Computed values

[r2SCAN+U] Mo1 O6 Sr2 V1 (Cmme, #67): average volume per atom = 12 Å3/atom
[DFT-r2SCAN] Ge2 Pd1 Pt1 Sr1 (P4/nmm, #129) (remark: metallic, and in good metals electrons carry most of the heat): B/G ratio = 2.96, longitudinal wave speed c_L = 4.12 km/s, transverse sound velocity = 1.99 km/s, average acoustic velocity = 2.23 km/s, Debye characteristic temperature = 246 K, lower limit of lattice thermal conductivity = 0.62 W/m-K
[DFT-r2SCAN] As2 Co1 Hf3 Zr3 (P-62m, #189): bulk modulus = 139 GPa
[DFT-r2SCAN] Si4 Ti3 Zr2 (P21/c, #14): per-atom electron population of the occupied Zr(4d) states = 3.2, occupied Zr 4d band centre relative to E_F = -2.10 eV, per-atom electron population of the occupied Ti(3d) states = 3.0, occupied Ti 3d band centre relative to E_F = -1.56 eV, per-atom electron population of the occupied Si(3p) states = 3.0, occupied Si 3p band centre relative to E_F = -3.04 eV
[DFT-HSE06] Cr1 Ge1 Ir1 O6 (P42nm, #102): maximum absolute local magnetic moment on Cr (atomic-sphere integration) = 2.35 μ_B, maximum absolute local magnetic moment on Ir (atomic-sphere integration) = 0.80 μ_B, maximum absolute local magnetic moment on O (atomic-sphere integration) = 0.13 μ_B
[DFT-HSE06] distrontium divanadate (Sr2V2O7) (P-1, #2): calculated bandgap energy = 4.5 eV
[r2SCAN+rVV10] Ca1 Cl6 Hg1 Pb1 (P-31c, #163): electric field gradient (EFG) V_zz at calcium nuclei = 0.32 ×10²¹ V/m², η of the EFG at Ca = 0.00, unsigned quadrupole coupling constant (QCC) of Ca = 0.317 MHz, frequency of the uppermost Ca NQR line = 0.068 MHz, electric field gradient (EFG) V_zz at lead nuclei = 1.41 ×10²¹ V/m², η of the EFG at Pb = 0.00
[r2SCAN shifted to the HSE06 gap + spin-orbit coupling] F1 Pt1 Te2 (C2/m, #12): refractive index at 589 nm at 34° to the c axis = 3.66, 589 nm refractive index along an indicatrix axis inclined at 47° to a = 4.15, n (E ∥ b, λ = 589 nm) = 4.76